{"formula": "gas-phase reaction FeCp2 + H2O → FeCp(OH) + CpH", "xc": "transition-state theory on ωB97M(2)//PBE0-D3(BJ)", "remark": "not checked against measurements; the saddle lies below the separated products; far from the other functionals; the products need a change of spin; the barrier from the reactants' complex may be much higher", "log10 of the pseudo-first-order rate constant in s⁻¹ at 100 Pa of co-reactant and 200 °C": -31.4, "log10 of the pseudo-first-order rate constant in s⁻¹ at 100 Pa of co-reactant and 300 °C": -25.1, "log10 of the pseudo-first-order rate constant in s⁻¹ at 100 Pa of co-reactant and 400 °C": -20.7}